Simulation summary

At the strained cells' levels (r2SCAN, without spin-orbit coupling) level, Y2SiCl2 in R-3m, #166 (temperature: 600, bands: hse06, carriers: electrons, doping: 20) shows a conduction-band deformation potential of 2.3 eV.
At the r2SCAN meta-GGA level, ZnGa2GeO6 in R3, #146 (temperature: 300, carriers: electrons, doping: 19) shows a conduction-band deformation potential of 10.50 eV, an AMSET input high-frequency relative permittivity of 4.1, a total (electronic + ionic) dielectric constant passed to AMSET of 15.0, a polar phonon effective energy ħω_eff of 74 meV and an AMSET input longitudinal modulus of 360 GPa.
At the strained cells' levels (r2SCAN, without spin-orbit coupling) level, YHTe in P-6m2, #187 (temperature: 300, bands: hse06, carriers: electrons, doping: 19) shows a conduction-band deformation potential of 3.0 eV.
At the strained cells' levels (r2SCAN, without spin-orbit coupling) level, LuYCBr2 in P3m1 (temperature: 300, bands: hse06, carriers: electrons, doping: 19) shows a conduction-band deformation potential of 3.0 eV.
At the strained cells' levels (r2SCAN, without spin-orbit coupling) level, Cu3NbPdTe4 in P-43m (temperature: 300, bands: hse06, carriers: electrons, doping: 19) shows a conduction-band deformation potential of 2.2 eV.
According to strained cells' levels (r2SCAN, without spin-orbit coupling), LiSrP in P63/mmc (temperature: 600, bands: hse06, carriers: electrons, doping: 19) has a conduction-band deformation potential of 3.1 eV.
According to strained cells' levels (r2SCAN, without spin-orbit coupling), LuAgSe2 in P212121, #19 (temperature: 300, bands: hse06, carriers: electrons, doping: 19) has a conduction-band deformation potential of 1.2 eV.
According to strained cells' levels (r2SCAN, without spin-orbit coupling), ringwoodite (magnesium orthosilicate) (temperature: 300, bands: hse06, carriers: electrons, doping: 19) has a conduction-band deformation potential of 8.4 eV.
At the strained cells' levels (r2SCAN, without spin-orbit coupling) level, Au3NbTe4 in P-43m, #215 (temperature: 300, bands: hse06, carriers: electrons, doping: 19) shows a conduction-band deformation potential of 1.5 eV.
At the strained cells' levels (r2SCAN, without spin-orbit coupling) level, BaAgTeBr in P4/nmm (temperature: 300, bands: hse06, carriers: electrons, doping: 19) shows a conduction-band deformation potential of 2.2 eV.
According to r2SCAN meta-GGA, BaSrS2 in R-3m (temperature: 300, carriers: electrons, doping: 19) has a conduction-band deformation potential of 4.1 eV, an AMSET input high-frequency relative permittivity of 4.4, a total (electronic + ionic) dielectric constant passed to AMSET of 11.8, a polar phonon effective energy ħω_eff of 33 meV and an AMSET input longitudinal modulus of 87 GPa.
According to r2SCAN meta-GGA, palladium(II) bromide in Pnnm, #58 (temperature: 600, carriers: electrons, doping: 21) has a conduction-band deformation potential of 0.6 eV and an AMSET input high-frequency relative permittivity of 8.7.
According to strained cells' levels (r2SCAN, without spin-orbit coupling), barium aluminum niobate in Fm-3m, #225 (temperature: 600, bands: hse06, carriers: electrons, doping: 21) has a conduction-band deformation potential of 0.7 eV.
At the r2SCAN meta-GGA level, PbSb2O6-type calcium metaantimonate (temperature: 300, carriers: electrons, doping: 19) shows a conduction-band deformation potential of 6.0 eV, an AMSET input high-frequency relative permittivity of 3.4, a total (electronic + ionic) dielectric constant passed to AMSET of 8.9, a polar phonon effective energy ħω_eff of 58 meV and an AMSET input longitudinal modulus of 187 GPa.
At the strained cells' levels (r2SCAN, without spin-orbit coupling) level, zinc-blende cadmium telluride (temperature: 300, bands: hse06, carriers: electrons, doping: 19) shows a conduction-band deformation potential of 5.1 eV.